Computed values

## α-alumina, C substituting for Al (CAl), charge 0, spin 1/2, about C3 symmetry, nucleus: Al with 6 O at 1.86 to 1.96 Å, 5.72 Å from the atom with the most spin, mean of 3 alike
PBEsol on HSE06 geometries results
quadrupole coupling constant CQ(²⁷Al): 1.74 MHz
integrated spin magnetization in the atom's Voronoi volume: 0.001 electrons